DFT results

[PBEsol] PbCdTe2 in R-3m, Al atom occupying a Pb lattice site, Al doping level: 25%: a-axis lattice constant = 4.358 angstrom, lattice constant c = 21.02 angstrom, ⟨d_NN⟩ (dopant site, 6-fold coordination) = 2.946 angstrom, atomic volume change ΔΩ/Ω_0 = -3.469 %
[r2SCAN] Ti3VAl2C2 in P3m1, N substituting for C (next to 3 Ti and 3 V), 12.5% N: electronic density of states near the Fermi level (within about 0.4 eV) = 0.432 states/eV per atom